{"formula": "ZnAg₂Ca₃(100) surface", "sg": "Cmmm", "case": "film thickness 10.2 Å", "xc": "DFT-PBEsol", "work function [eV]": 2.84}